{"formula": "Hf0.5Zr0.5O2 in the tetragonal P42/nmc structure with Y replacing 6.25% of the cations and Cl replacing 3.12% of the anions", "case": "stress-free, one quasi-random Hf15Zr15Y2O62Cl2 cell", "xc": "r²SCAN+rVV10", "remark": "not checked against measurements; the tetragonal cell is distorted, and is tetragonal only on average", "pseudocubic short-axis length [Å]": 5.126, "median of the three pseudocubic lattice parameters [Å]": 5.129, "long-axis lattice parameter of the pseudocubic cell [Å]": 5.266}
{"formula": "CaF2 (111) surface", "case": "reaction Ca* + 2 F* + 2 HBr(g) → Ca vacancy + CaBr2(g) + 2 HF(g) at a top Ca atom (originally bonded to 7 F), 1.52 nm² cell", "xc": "rev-vdW-DF2//r²SCAN+rVV10", "remark": "r2SCAN+rVV10 missed its lab check on which materials etch", "overall reaction energy per removed atom [eV]": 5.50}
{"formula": "diamond cubic Si", "case": "complex of Ge at a substitutional site and Au at a substitutional site, net spin 3 μB at charge 0 and 2 μB at charge -1, in a metastable form at charge -1", "xc": "r²SCAN + one-dimensional multiphonon theory with HSE06 coupling", "remark": "the spin is unsure; the pair isn't bound at some charges; the carrier changes its orbital on the way; from an extrapolated curve; other routes probably dominate; such values missed their lab check badly, and real capture can be far faster", "direct MPE electron capture cross section at room temperature (initial charge 0) [cm²]": 2.8e-17, "σ_p (direct multiphonon, 300 K, q = -1) [cm²]": 2.8e-19}
{"formula": "rutile SnO2", "case": "complex of an O-site vacancy and a Zn atom occupying a Sn lattice site, charge +1, spin 1/2, about Cs symmetry, nucleus: Sn with 6 O at 2.02 to 2.15 Å, 2.15 Å from the atom with the most spin", "xc": "HSE", "spin-up minus spin-down electron count in the atom's Voronoi cell [electrons]": -0.006, "atomic s spin population ρ_s (PAW sphere) [electrons]": -0.004, "l = 1 component of the spin population in the atom's PAW sphere [electrons]": -0.007, "d-projected spin magnetization within the atom's PAW sphere [electrons]": -0.002, "f-projected spin magnetization within the atom's PAW sphere [electrons]": 0.001}
{"formula": "K_Sr–V_O co-doped perovskite SrZrO3 (2 K_Sr and 1 V_O in 8 formula units)", "case": "lowest arrangement found, stress-free, space group Pm", "xc": "DD-PBE0 on r²SCAN+rVV10 geometries", "remark": "not checked against measurements", "calculated bandgap energy [eV]": 4.79}
{"formula": "wurtzite GaN", "sg": "P63mc", "case": "complex of a Fe atom occupying a Ga lattice site and a B atom occupying a Ga lattice site, charge -1, spin 2, about C1 symmetry, nucleus: Ga with 4 N at 1.91 to 1.97 Å, 3.23 Å from the atom with the most spin, mean of 2 alike", "xc": "HSE", "remark": "the isotropic part lacks core polarization", "⁶⁹Ga isotropic hyperfine coupling [MHz]": 7.56, "⁶⁹Ga anisotropic hyperfine parameter b (A∥ = a + 2b) [MHz]": 0.66}
{"formula": "Mg at the Σ9 (114)[1-10] symmetric tilt grain boundary in fcc Ir", "case": "substituting for Ir, 3.19 solute atoms per nm²", "xc": "r²SCAN + Landauer transport", "remark": "this method missed its lab check on pure metals' clean boundaries; a lower structure may exist; may not be converged", "RA_doped − RA_clean [fΩ m²]": 0.313, "ASR (area-specific resistance) [fΩ m²]": 0.863, "R̄ [%]": 63.9, "Landauer conductance per unit area [×10¹⁵ S/m²]": 0.7403}
{"formula": "bixbyite In2O3", "sg": "Ia-3", "case": "Ir on In's site, on the In site with 6 O neighbours at a mean 2.18 Å, net spin 2 μB at charge +2 and 1 μB at charge +1", "xc": "HISS + one-dimensional multiphonon theory with HSE06 coupling", "remark": "the host also self-traps holes; from an extrapolated curve; the repulsion is overstated; depends on where the coupling is taken; such values missed their lab check badly, and real capture can be far faster", "σ_p (direct multiphonon, 300 K, q = +1) [cm²]": 7.4e-22}